## TaNb8 in I4/mmm, neutral niobium vacancy (next to 8 Nb), Ta-rich case, periodic cell with 27 atoms
r2SCAN+SOC results
formation energy: 3.0 eV

## NbWMo3 in I4mm, (110) surface, slab thickness = 8.9 Å
DFT-PBEsol results
surface energy: 3.1 J/m²

## Fe2Te in P-3m1, In substituting for Fe (10-fold site), 1 in 16
DFT-r2SCAN results
remark: doubtful: it includes the strain energy of another functional's geometry
substitution energy: 1.0 eV

## hexagonal VSi2, (11-20) surface, slab thickness = 5.3 Å
DFT-PBEsol results
density of states within about 0.2 eV of the Fermi level: 0.824 states/eV per atom